At the LC-ωPBE-D3(BJ)/SMD//B3LYP-D4 with no outer waters level, the aqueous equilibrium [Au(C2H3O2)(H2O)] + C2H3O2⁻ ⇌ [Au(C2H3O2)2]⁻ + H2O (ligand, in any protonation state: acetate) (remark: the same calculation in ωB97M-V/SMD missed its lab check; the method's mean absolute error on like measurements is 10.4 log units) shows a log10 of the complex formation constant at 25 °C of 7.4. According to ωB97M-V/SMD//B3LYP-D4 with no outer waters, the reaction [Mo(H2O)6]³⁺ + SO4²⁻ ⇌ [Mo(SO4)(H2O)5]⁺ + H2O in aqueous solution (ligand, in any protonation state: sulfate) (remark: this method missed its lab check; the method's mean absolute error on like measurements is 9.3 log units) has a log10 of the complex formation constant at 25 °C of 17.0 and a standard Gibbs free energy of reaction at 25 °C of -97.3 kJ/mol. At the LC-ωPBE-D3(BJ)/SMD//B3LYP-D4 with no outer waters level, the reaction [Fe(H2O)6]³⁺ + C9H6NO⁻ ⇌ [Fe(C9H6NO)(H2O)4]²⁺ + 2 H2O in aqueous solution (ligand, in any protonation state: 8-hydroxyquinolinate) (remark: the same calculation in ωB97M-V/SMD missed its lab check; the method's mean absolute error on like measurements is 10.4 log units; a ligand is largely a radical, so the oxidation state is only formal) shows a log10 of the complex formation constant at 25 °C of 34.0. At the LC-ωPBE-D3(BJ)/SMD//B3LYP-D4 with no outer waters level, the equilibrium [Fe(C3H2O4)2(H2O)2]⁻ + C3H2O4²⁻ ⇌ [Fe(C3H2O4)3]³⁻ + 2 H2O in aqueous solution (ligand, in any protonation state: malonate) (remark: the same calculation in ωB97M-V/SMD missed its lab check; the method's mean absolute error on like measurements is 10.4 log units) shows a log10 of the complex formation constant at 25 °C of 12.9. At the r2SCAN-D4/SMD//B3LYP-D4 with no outer waters level, the aqueous equilibrium [Mn(H2O)6]³⁺ + C2H3O2⁻ ⇌ [Mn(C2H3O2)(H2O)5]²⁺ + H2O (ligand, in any protonation state: acetate) (remark: the same calculation in ωB97M-V/SMD missed its lab check; the method's mean absolute error on like measurements is 10.1 log units) shows a log10 of the complex formation constant at 25 °C of 21.1. At the r2SCAN-D4/SMD//B3LYP-D4 with no outer waters level, the ligand exchange [Bi(H2PO4)(H2O)7]²⁺ + H2PO4⁻ ⇄ [Bi(H2PO4)2(H2O)4]⁺ + 3 H2O in aqueous medium (ligand, in any protonation state: phosphate) (remark: the same calculation in ωB97M-V/SMD missed its lab check; the method's mean absolute error on like measurements is 10.1 log units) shows a log10 of the complex formation constant at 25 °C of 10.1. According to PBE0-D3(BJ)/SMD//B3LYP-D4 with no outer waters, the aqueous equilibrium [Ge(H2O)4]²⁺ + C2H3O2⁻ ⇌ [Ge(C2H4O2)(OH)(H2O)]⁺ + 2 H2O (ligand, in any protonation state: acetate) (remark: the same calculation in ωB97M-V/SMD missed its lab check; the method's mean absolute error on like measurements is 10.0 log units) has a log10 of the complex formation constant at 25 °C of 17.9. At the ωB97M-V/SMD//B3LYP-D4 with 12 explicit outer waters level, the reaction [Co(C2H8N2)2(H2O)2]²⁺ + C2H8N2 ⇌ [Co(C2H8N2)3]²⁺ + 2 H2O in aqueous solution (ligand, in any protonation state: ethylenediamine) (remark: this method missed its lab check; the method's mean absolute error on like measurements is 2.5 log units; a structure keeps a stray imaginary mode) shows a log10 of the complex formation constant at 25 °C of 4.6 and a standard Gibbs free energy of reaction at 25 °C of -26.4 kJ/mol. At the r2SCAN-D4/SMD//B3LYP-D4 with 12 explicit outer waters level, the binding of C3H2O4²⁻ to [Cr(C3H2O4)(H2O)4]⁺ in water to give [Cr(C3H2O4)2(H2O)2]⁻ and 2 H2O (ligand, in any protonation state: malonate) (remark: the same calculation in ωB97M-V/SMD missed its lab check; the method's mean absolute error on like measurements is 2.9 log units) shows a log10 of the complex formation constant at 25 °C of 5.3. According to ωB97M-V/C-PCM//B3LYP-D4 with no outer waters, the reaction [Mo(H2O)6]³⁺ + C2H4NO2⁻ ⇌ [Mo(C2H4NO2)(H2O)4]²⁺ + 2 H2O in aqueous solution (ligand, in any protonation state: glycinate) (remark: the same calculation in ωB97M-V/SMD missed its lab check) has a log10 of the complex formation constant at 25 °C of 30.0. At the ωB97M-V/C-PCM//B3LYP-D4 with no outer waters level, aqueous complex formation ([VO(H2O)5]^2+ + NO3^- = [VO(NO3)(H2O)4]^+ + H2O) (ligand, in any protonation state: nitrate) (remark: the same calculation in ωB97M-V/SMD missed its lab check) shows a log10 of the complex formation constant at 25 °C of 7.0. At the ωB97M-V/SMD//B3LYP-D4 with 12 explicit outer waters level, the aqueous equilibrium [V(H2O)6]³⁺ + C2H6O7P2²⁻ ⇌ [V(C2H6O7P2)(H2O)4]⁺ + 2 H2O (ligand, in any protonation state: 1-hydroxyethane-1,1-diphosphonate) (remark: this method missed its lab check; the method's mean absolute error on like measurements is 2.5 log units) shows a log10 of the complex formation constant at 25 °C of 8.0 and a standard Gibbs free energy of reaction at 25 °C of -45.6 kJ/mol. At the ωB97M-V/C-PCM//B3LYP-D4 with no outer waters level, ligand exchange in water ([Pt(CH3N5)(OH)(H2O)2]⁺ + CH2N5⁻ ⇄ [Pt(CH2N5)2(H2O)2] + H2O) (ligand, in any protonation state: 5-aminotetrazolate) (remark: the same calculation in ωB97M-V/SMD missed its lab check) shows a log10 of the complex formation constant at 25 °C of 13.1. According to ωB97M-V/C-PCM//B3LYP-D4 with no outer waters, the displacement of H2O from neutral [GeF2(H2O)] by F⁻ in water to give the [GeF3]⁻ anion (remark: the same calculation in ωB97M-V/SMD missed its lab check) has a log10 of the complex formation constant at 25 °C of 20.8. According to PBE0-D3(BJ)/SMD//B3LYP-D4 with no outer waters, the aqueous equilibrium [CoI(H2O)5]⁺ + I⁻ ⇌ [CoI2(H2O)4] + H2O (remark: the same calculation in ωB97M-V/SMD missed its lab check; the method's mean absolute error on like measurements is 10.0 log units) has a log10 of the complex formation constant at 25 °C of 1.8. According to PBE0-D3(BJ)/SMD//B3LYP-D4 with 12 explicit outer waters, the reaction [Cu(NO3)2(H2O)4] + NO3⁻ ⇌ [Cu(NO3)3(H2O)3]⁻ + H2O in aqueous solution (ligand, in any protonation state: nitrate) (remark: the same calculation in ωB97M-V/SMD missed its lab check; the method's mean absolute error on like measurements is 3.3 log units) has a log10 of the complex formation constant at 25 °C of 0.5. According to ωB97M-V/SMD//B3LYP-D4 with no outer waters, the aqueous equilibrium [CeF(H2O)7]³⁺ + F⁻ ⇌ [CeF2(H2O)7]²⁺ (remark: this method missed its lab check; the method's mean absolute error on like measurements is 9.3 log units) has a log10 of the complex formation constant at 25 °C of 23.3 and a standard Gibbs free energy of reaction at 25 °C of -133.2 kJ/mol. According to r2SCAN-D4/SMD//B3LYP-D4 with 12 explicit outer waters, [Rh(H2O)6]^3+ + NH3 <=> [Rh(NH3)(H2O)5]^3+ + H2O (aqueous) (remark: the same calculation in ωB97M-V/SMD missed its lab check; the method's mean absolute error on like measurements is 2.9 log units) has a log10 of the complex formation constant at 25 °C of 11.7. At the ωB97M-V/SMD//B3LYP-D4 with 12 explicit outer waters level, the reaction of [Cu(NH2OH)2(H2O)4]²⁺ with NH2OH in water to give [Cu(NH2OH)3(H2O)3]²⁺ and H2O (ligand, in any protonation state: hydroxylamine) (remark: this method missed its lab check; the method's mean absolute error on like measurements is 2.5 log units) shows a log10 of the complex formation constant at 25 °C of 3.3 and a standard Gibbs free energy of reaction at 25 °C of -19.0 kJ/mol. At the ωB97M-V/SMD//B3LYP-D4 with 12 explicit outer waters level, the aqueous complexation reaction [Rh(H2O)6]³⁺ + CH2N5⁻ = [Rh(CH3N5)(OH)(H2O)4]²⁺ + H2O (ligand, in any protonation state: 5-aminotetrazolate) (remark: this method missed its lab check; the method's mean absolute error on like measurements is 2.5 log units) shows a log10 of the complex formation constant at 25 °C of 11.7 and a standard Gibbs free energy of reaction at 25 °C of -66.5 kJ/mol. According to ωB97M-V/SMD//B3LYP-D4 with 12 explicit outer waters, the aqueous complexation reaction [V(H2O)6]³⁺ + C2H3O2⁻ = [V(C2H4O2)(OH)(H2O)4]²⁺ + H2O (ligand, in any protonation state: acetate) (remark: this method missed its lab check; the method's mean absolute error on like measurements is 2.5 log units) has a log10 of the complex formation constant at 25 °C of 2.4 and a standard Gibbs free energy of reaction at 25 °C of -13.9 kJ/mol. At the PBE0-D3(BJ)/SMD//B3LYP-D4 with no outer waters level, [Co(H2O)6]^3+ + C3H4N2 <=> [Co(C3H4N2)(H2O)5]^3+ + H2O (aqueous) (ligand, in any protonation state: imidazole) (remark: the same calculation in ωB97M-V/SMD missed its lab check; the method's mean absolute error on like measurements is 10.0 log units; a species may have a lower form) shows a log10 of the complex formation constant at 25 °C of 11.1. At the r2SCAN-D4/SMD//B3LYP-D4 with no outer waters level, the aqueous equilibrium [Cu(H2PO4)2(H2O)4] + H2PO4⁻ ⇌ [Cu(H2PO4)3(H2O)2]⁻ + 2 H2O (ligand, in any protonation state: phosphate) (remark: the same calculation in ωB97M-V/SMD missed its lab check; the method's mean absolute error on like measurements is 10.1 log units) shows a log10 of the complex formation constant at 25 °C of 6.5. At the ωB97M-V/SMD//B3LYP-D4 with no outer waters level, the aqueous equilibrium [Ce(H3SiO4)(H2O)7]³⁺ + H3SiO4⁻ ⇌ [Ce(H3SiO4)2(H2O)6]²⁺ + H2O (ligand, in any protonation state: silicate) (remark: this method missed its lab check; the method's mean absolute error on like measurements is 9.3 log units) shows a log10 of the complex formation constant at 25 °C of 20.0 and a standard Gibbs free energy of reaction at 25 °C of -114.1 kJ/mol.